Computed values

| Formula | Symmetry | Case | Method | Result |
|---|---|---|---|---|
| PtCo2 | Cmcm | - | r²SCAN | lowest zone-center optical phonon frequency (negative if imaginary) 86.62 cm-1 |
| K2Mg2Si2O7 | P-31m | - | r²SCAN | lowest zone-center optical phonon frequency (negative if imaginary) 135.3 cm-1 |
| VNb | Fd-3m | - | LDA | lowest zone-center optical phonon frequency (negative if imaginary) 193.9 cm-1 |
| LaHfNbO6 | P-31c | (0001) plane strained biaxially by -1% | r2SCAN+D3(BJ)-ATM | lowest zone-center optical phonon frequency (negative if imaginary) 65.44 cm-1; orientationally averaged electronic relative permittivity εr,∞ 4.307; static refractive index n(0) averaged over directions 2.075; birefringence Δn (ne − no) -0.163 |
| orthorhombic tridymite (silica) | C2221 | +0.8% uniaxial deformation along [100] | r²SCAN | lowest zone-center optical phonon frequency (negative if imaginary) 48.98 cm-1 |
| Ti2Ge | I4/mcm | on the lattice of Hf2Ge | rev-vdW-DF2 | lowest zone-center optical phonon frequency (negative if imaginary) 63.05 cm-1 |
| ZnRuGa | Pmmm | at the lattice parameters of MgRuGa | r²SCAN | lowest zone-center optical phonon frequency (negative if imaginary) 92.94 cm-1; e-ph coupling constant 0.325; electron MFP at room temperature 10.10 nm |
| Ca2ZnO2ClBr | I4mm | on the lattice of Sr2ZnO2ClBr | GAM | lowest zone-center optical phonon frequency (negative if imaginary) 33.49 cm-1; orientationally averaged electronic relative permittivity εr,∞ 3.559; static refractive index n(0) averaged over directions 1.887; birefringence Δn (ne − no) -0.057 |
| LiCa2AgBr6 | R3 | +1.5% uniaxial deformation along [1-100] | PET-OMat-S (machine-learned potential) | lowest zone-center optical phonon frequency (negative if imaginary) 35.81 cm-1 |
| Si3Ge2Sn | P3m1 | - | PET-OMat-S (machine-learned potential) | lowest zone-center optical phonon frequency (negative if imaginary) 36.09 cm-1 |
| RbCa2Cl5 | Immm | - | r2SCAN+D3(BJ) | lowest zone-center optical phonon frequency (negative if imaginary) 50.06 cm-1; orientationally averaged electronic relative permittivity εr,∞ 2.782; static refractive index n(0) averaged over directions 1.668 |
| Sn2SiC | P3m1 | +2% uniaxial deformation along [0001] | GGA-PBEsol | lowest zone-center optical phonon frequency (negative if imaginary) 56.08 cm-1 |